DFT results

## rhombohedral InAl₄BiSb₄ (R3m)
HSE06+D3 results
E_form: -0.11 eV per atom

## cubic LiPtAl₂ (Fm-3m), spin-orbit: if heavy
the Boltzmann equation for a metal (r2SCAN, scaled by Ziman's formula, with PBEsol's spin-orbit correction) results
ρ_ph(77 K) from Ziman's formula (r2SCAN, with any SOC correction): 0.83 μΩ·cm

## orthorhombic sodium selenate (Na₂SeO₄) (Fddd)
r2SCAN+rVV10 results
crystallographic density D_x: 3.32 g/cm³
decomposition energy ΔE_d (compound minus competing phases): -132 meV atom⁻¹
cohesive energy of the solid: 3.86 eV per atom
expt.: density 3213 kg/m³ (290 K)

## trigonal LiRu₄RhPd₂ (P-3m1)
DFT-r2SCAN results
crystallographic density D_x: 10.98 g/cm³
decomposition energy ΔE_d (compound minus competing phases): 46 meV atom⁻¹
cohesive energy of the solid: 5.14 eV per atom
D(E_F): 0.88 per eV per atom

## trigonal CuBe₂CrO₄ (P-3m1), temperature: 300
r2SCAN+U results
four-phonon scattering fraction for heat-carrying modes at 300 K from the Boltzmann transport equation with r2SCAN+U: 5.7 %
MFP above which phonons contribute half of κ_L at 300 K from the Boltzmann transport equation with r²SCAN+U: 61.2 nm

## rhombohedral SrGe₃Si₄ (R-3m)
DFT-r2SCAN results
bulk modulus: 73 GPa

## tetragonal LiCuIn₂Te₄ (I-4)
DFT-r2SCAN results
crystallographic density D_x: 5.31 g/cm³
decomposition energy ΔE_d (compound minus competing phases): 6 meV atom⁻¹
cohesive energy of the solid: 2.99 eV per atom

## rhombohedral Hg₆TeO₆F₆ (R-3)
DFT-r2SCAN results
bulk modulus: 107 GPa

## rhombohedral (NH₄)₃CsGe₄Br₁₂ (R3)
DD-r2SCANH with spin-orbit coupling results
calculated band gap E_g: 2.69 eV

## orthorhombic HgZn₂SbI₃ (Pmm2)
DFT-HSE06 results
calculated smallest direct gap: 1.30 eV

## trigonal Zr₅Al₃C₇ (P3m1)
phonons alone in PBEsol, at 300 K results
300 K mean free path of conduction electrons: 17.0 nm

## monoclinic Hg₈Mo₃O₁₃ (P2/c)
r2SCAN+rVV10 results
bulk modulus: 49 GPa